Simulation summary

According to r2SCAN+rVV10//rev-vdW-DF2, the elementary step cyclo[CH₂CHCHCH₂CHCHCHCH]* → cyclo[CH₂CHCHCHCHCHCHCH]* + H* on the Rh(100) surface (remark: the same calculation in rev-vdW-DF2 missed its lab check) has a reaction barrier measured from the adsorbed reactant of 0.58 eV and an Ea,app (from the gas-phase reactant) of -3.74 eV.
According to DD-RSH-CAM, interstitial C in Ga3AlP4 (space group P-43m) (an ordered alloy) (remark: a lower state may be missing; this method missed its lab check) has a double donor level (+/2+) above Ev of 0.32 eV, a double donor level (+/2+) below Ec of 2.06 eV, a donor level (0/+) above Ev of 0.86 eV, a donor level (0/+) below Ec of 1.52 eV, an acceptor level (-/0) above Ev of 1.51 eV and an acceptor level (-/0) below Ec of 0.87 eV.
At the r2SCAN level, cleavage along a (111) plane decorated with H interstitials in C (space group Fd3̄m) (H areal density 9.12 nm⁻², i.e. 1 per 2 in-plane primitive cells, uncharged cell, interlayer spacing 1.54 Å at the cut) (remark: not checked against measurements; may depend on the slab's thickness; the guests' form in the crystal is probably only metastable; less certain, as the guest may lift the face's reconstruction) shows an E_seg per H atom (bulk → relaxed cleavage surface, negative values weaken cohesion) of -5.05 eV, a change in relaxed work of separation ΔW_sep/W_sep,0 relative to the pure crystal of -95.6 % and an ideal work of separation to form two relaxed surfaces of 0.337 J/m^2.
According to PBEsol on r2SCAN geometries, vacancy-mediated cobalt diffusion in Al₂Au (space group Fm3̄m) (on the Al sublattice, in a pair with one Al vacancy) (remark: the same calculation in r2SCAN missed its lab check) has an Ea for diffusion at constant cv of 0.71 eV.